{"compound": "the aqueous oxidation of the Si-Sb bond of SiH2(OH)-SbH2 (a cluster model of antimony-doped silicon) by H2O2 with NH3", "system": "3 further explicit waters, etchant at 1 mol/L, its parts already together, multistep oxidation", "method": "ωB97M-V/SMD//B3LYP-D4", "remark": "this method missed its lab check; the change with temperature is unreliable", "Gibbs energy barrier at 80 °C (largest rise from the reactants or any minimum reached first) [kJ/mol]": 58.2, "log10 of the Eyring rate per bond in s⁻¹ (80 °C, 1 mol/L of preassociated etchant)": 4.3}
{"compound": "amorphous SiO2 with 4.1 OH per nm²", "system": "band of the Hf-O stretch of OH bonded to Hf (mixed with the motion of the slab's own bonds; the higher in wavenumber of 2 such; one mode per cell) at the reacting site before the step O-H* + O-Hf(OH)3* → (O)2Hf(OH)2* + H2O (earlier: HfCl4 binds at O-H and loses Cl as HCl, then H2O replaces the grafted group's Cl with OH, releasing HCl (three times)), 1.5 nm² cell", "method": "GGA-PBEsol", "remark": "not checked against measurements; one small patch, and a learned potential made the glass; less sure, as it couples to atoms that were held", "infrared intensity (per cell, field normal to the surface) [km/mol]": 210}
{"compound": "CH2 adsorbed on Mo(110) with an Cl precoverage of 8.9 nm⁻²", "system": "1.12 nm² cell", "method": "rev-vdW-DF2", "remark": "this method missed its lab check on clean surfaces; the layer rearranges into a higher form than its reference, and a lower one may exist", "formation energy (against CH4(g) and H2(g)) [eV]": 1.24, "change in adsorption energy from the clean surface (positive if weaker) [eV]": 0.99}
{"compound": "amorphous oxide of In and Ga in the atomic ratio 1:2", "system": "In atom (bonded to 6 O; 3.90 Å from the defect) at an O vacancy holding one H (charge -1; as H on metal; the missing O was bonded to 3 Ga; nearest metals Ga at 1.6 Å, In at 2.2 Å, Ga at 2.3 Å, Ga at 2.9 Å and Ga at 3.4 Å)", "method": "r²SCAN", "remark": "not checked against measurements; a learned potential made the glass; metals trap two of the electrons, and in HSE06 such forms are almost never as stable as charge +1; without the cell's charged background, about 0.2 eV higher per unit of positive charge; with the core hole its sign may differ", "initial-state In 1s binding-energy shift (relative to its element's mean in the defect-free film) [eV]": -0.71, "initial-state In 1s binding-energy shift (relative to the same atom without the defect) [eV]": -0.38}